Calculated properties

| compound | case | functional | remark | largest free energy barrier at 25 °C measured from the reactants or any preceding minimum [kJ mol⁻¹] |
|---|---|---|---|---|
| rupture of the silicon–oxygen bond of the low-k organosilicate model compound Si(CH3)2(OH)-OH by HF in an aqueous medium | 3 extra explicit H2O, [etchant] = 1 M, direct, adduct-free alternative to the lowest pathway found | PBE0-D3(BJ)/SMD//B3LYP-D4 | this method missed its lab check | 97.3 |
| Ge-Si bond breaking by H2O in the water-solvated Ge(GeH3)2(OH)-SiH3 cluster model of SiGe | in pure water, 3 extra waters treated explicitly, direct reaction without adduct formation, not the most favorable pathway found | r²SCAN-D4/SMD//B3LYP-D4 | this method missed its lab check; rough, as a constrained structure stands in for a saddle; ωB97M-V's barriers for Ge and SiGe are far above those from measured etch rates | 158.4 |